{"compound": "Mg₂ScGe", "space_group": "P4/mmm, #123", "system": "neutral Mg-on-Ge antisite, 32-atom cell, chemical potentials of the pure elements", "method": "PET-OMAD-S (machine-learned potential)", "energy of formation [eV]": 1.63}
{"compound": "CaZnSbH", "space_group": "P3m1", "system": "neutral Zn-on-Ca antisite, 36-atom cell, from the pure elements", "method": "r2SCAN+D3(BJ)+SOC", "energy of formation [eV]": 3.93}
{"compound": "NiSe2", "system": "neutral Se-on-Ni antisite in a sheet, 36-atom cell, Se-rich", "method": "GGA-PBEsol", "energy of formation [eV]": 0.62}
{"compound": "Ca5Ag2Al", "space_group": "Fmmm", "system": "neutral Ag-on-Al antisite, 32-atom cell, from the pure elements", "method": "rev-vdW-DF2", "remark": "doubtful: it includes the strain energy of another functional's geometry", "energy of formation [eV]": -0.03}
{"compound": "SrZnB₂O₅", "space_group": "C2, #5", "system": "neutral B vacancy, 27-atom cell, chemical potentials of the pure elements", "method": "r²SCAN", "energy of formation [eV]": 8.80}
{"compound": "Nb₃Mo₂", "space_group": "I4/mmm, #139", "system": "neutral Mo vacancy, Mo-rich environment, 25 atoms per supercell", "method": "rev-vdW-DF2", "remark": "doubtful: it includes the strain energy of another functional's geometry", "energy of formation [eV]": 3.11}
{"compound": "ScSi₂TaO₈", "space_group": "I-4, #82", "system": "neutral O vacancy (site 1 of 2), 48-atom cell, chemical potentials of the pure elements", "method": "r²SCAN", "energy of formation [eV]": 6.06}
{"compound": "Ba₃Sc₂WO₉", "space_group": "P-3m1, #164", "system": "neutral H interstitial defect, 30-atom cell, chemical potentials of the pure elements", "method": "r2SCAN+D3(BJ)-ATM", "energy of formation [eV]": 1.38}
{"compound": "VPt4Ni3", "space_group": "I4/mmm", "system": "neutral H interstitial, 32-atom cell, from the pure elements", "method": "MACE-MPA-0 (machine-learned potential)", "energy of formation [eV]": 0.19}
{"compound": "Ga5N4As", "space_group": "R3m", "system": "neutral Ga vacancy (site 5 of 5), 30-atom cell, from the pure elements", "method": "SOGGA", "remark": "doubtful: it includes the strain energy of another functional's geometry", "energy of formation [eV]": 3.58}
{"compound": "ordered Hf₀.₅Ti₀.₅Zn", "space_group": "P4/mmm, #123", "system": "neutral Ti-on-Zn antisite, 32-atom cell, chemical potentials of the pure elements", "method": "r2SCAN+D3(BJ)-ATM", "energy of formation [eV]": 0.73}
{"compound": "KH", "space_group": "Fm-3m", "system": "neutral K interstitial, 32-atom cell, H-rich", "method": "GGA-PBEsol", "energy of formation [eV]": 3.16}
{"compound": "BaAs₂Te₂Se₆", "space_group": "P-1, #2", "system": "neutral Se vacancy (next to 2 As), 33-atom cell, chemical potentials of the pure elements", "method": "r²SCAN", "remark": "doubtful: it includes the strain energy of another functional's geometry", "energy of formation [eV]": 1.09}
{"compound": "Hf₂Ti₃Al₂C₃", "space_group": "R-3m, #166", "system": "neutral Al-on-Ti antisite (6-fold site), 40-atom cell, chemical potentials of the pure elements", "method": "PET-OMat-S (machine-learned potential)", "energy of formation [eV]": 3.06}
{"compound": "CdHg₂Zn₃S₆", "space_group": "P3m1, #156", "system": "neutral native Cd interstitial, 48-atom cell, chemical potentials of the pure elements", "method": "r²SCAN", "energy of formation [eV]": 0.85}
{"compound": "Sc₃ZrO₆", "space_group": "P2₁/m, #11", "system": "neutral O vacancy (site 2 of 6), 40-atom cell, chemical potentials of the pure elements", "method": "r2SCAN+rVV10", "energy of formation [eV]": 7.29}